{"compound": "tetragonal Ga2Te5 (121) on delafossite CuCrO2 (01-12)", "method": "r2SCAN+rVV10 with HSE06 band edges", "valence band offset Ev(Ga2Te5) − Ev(CuCrO2) [eV]": 0.626, "conduction band offset Ec(Ga2Te5) − Ec(CuCrO2) [eV]": -1.14}
{"compound": "P-4m2 Si3Ge(210) [diamond structure (310)] on I41/amd ThSiO4(110)", "method": "r2SCAN+rVV10 with HSE06 band edges", "valence band offset Ev(Si3Ge) − Ev(ThSiO4) [eV]": 3.94, "conduction band offset Ec(Si3Ge) − Ec(ThSiO4) [eV]": -2.04}
{"compound": "chalcopyrite MgGeP2 (001) on orthorhombic Sb2S3 (100)", "method": "r2SCAN+rVV10 with HSE06 band edges", "valence band offset Ev(MgGeP2) − Ev(Sb2S3) [eV]": 0.450, "conduction band offset Ec(MgGeP2) − Ec(Sb2S3) [eV]": 0.751}
{"compound": "antifluorite Li2O (111) on rhombohedral Sb2Te3 (0001)", "method": "r2SCAN+rVV10 with HSE06 band edges", "valence band offset Ev(Li2O) − Ev(Sb2Te3) [eV]": -0.744, "conduction band offset Ec(Li2O) − Ec(Sb2Te3) [eV]": 5.71}
{"compound": "cubic Cu3TaS4 (110) on fluorite CaF2 (110)", "method": "r2SCAN+rVV10 with HSE06 band edges", "valence band offset Ev(Cu3TaS4) − Ev(CaF2) [eV]": 4.11, "conduction band offset Ec(Cu3TaS4) − Ec(CaF2) [eV]": -2.54}
{"compound": "orthorhombic PdSe2 (001) on rhombohedral CuGaO2 (01-12)", "method": "r2SCAN+rVV10 with HSE06 band edges", "valence band offset Ev(PdSe2) − Ev(CuGaO2) [eV]": 0.748}
{"compound": "cubic KMgF3 (100) on rhombohedral Sr2NBr (0001), fit 2", "method": "r2SCAN+rVV10 with HSE06 band edges", "valence band offset Ev(KMgF3) − Ev(Sr2NBr) [eV]": -3.29, "conduction band offset Ec(KMgF3) − Ec(Sr2NBr) [eV]": 3.63}
{"compound": "tetragonal MnO2 (100) on rhombohedral CsGeI3 (11-20)", "method": "r2SCAN+rVV10 with HSE06 band edges", "valence band offset Ev(MnO2) − Ev(CsGeI3) [eV]": -2.01, "conduction band offset Ec(MnO2) − Ec(CsGeI3) [eV]": -1.30}
{"compound": "C2/m Lu2Si2O7(110) on P42/mnm GeO2(100)", "method": "r2SCAN+rVV10 with HSE06 band edges", "valence band offset Ev(Lu2Si2O7) − Ev(GeO2) [eV]": 0.865, "conduction band offset Ec(Lu2Si2O7) − Ec(GeO2) [eV]": 3.84}
{"compound": "rhombohedral NaBiO3 (0001) on cubic MgAl2O4 (111)", "method": "r2SCAN+rVV10 with HSE06 band edges", "valence band offset Ev(NaBiO3) − Ev(MgAl2O4) [eV]": -1.27, "conduction band offset Ec(NaBiO3) − Ec(MgAl2O4) [eV]": -5.91}
{"compound": "trigonal MgCl2 (0001) on orthorhombic RuAs2 (001)", "method": "r2SCAN+rVV10 with HSE06 band edges", "valence band offset Ev(MgCl2) − Ev(RuAs2) [eV]": -4.43, "conduction band offset Ec(MgCl2) − Ec(RuAs2) [eV]": 1.57}
{"compound": "orthorhombic PbZrO3 (100) on hexagonal SrP (10-10)", "method": "r2SCAN+rVV10 with HSE06 band edges", "valence band offset Ev(PbZrO3) − Ev(SrP) [eV]": -2.70, "conduction band offset Ec(PbZrO3) − Ec(SrP) [eV]": -0.301}
{"compound": "Ia-3 Mg3P2(100) on Fd-3m Si(100)", "method": "r2SCAN+rVV10 with HSE06 band edges", "valence band offset Ev(Mg3P2) − Ev(Si) [eV]": -0.884, "conduction band offset Ec(Mg3P2) − Ec(Si) [eV]": 0.232}
{"compound": "orthorhombic InGaN2 (100) [wurtzite (11-20)] on tetragonal BaCu2O2 (001), fit 2", "method": "r2SCAN+rVV10 with HSE06 band edges", "valence band offset Ev(InGaN2) − Ev(BaCu2O2) [eV]": 0.338, "conduction band offset Ec(InGaN2) − Ec(BaCu2O2) [eV]": -0.652}
{"compound": "tetragonal RbAlF4 (001) on orthorhombic Y3TaO7 (010)", "method": "r2SCAN+rVV10 with HSE06 band edges", "valence band offset Ev(RbAlF4) − Ev(Y3TaO7) [eV]": -3.08, "conduction band offset Ec(RbAlF4) − Ec(Y3TaO7) [eV]": 1.51}
{"compound": "trigonal Li2CeP2 (0001) on tetragonal Sr4As2O (001)", "method": "r2SCAN+rVV10 with HSE06 band edges", "valence band offset Ev(Li2CeP2) − Ev(Sr4As2O) [eV]": -0.781, "conduction band offset Ec(Li2CeP2) − Ec(Sr4As2O) [eV]": -1.09}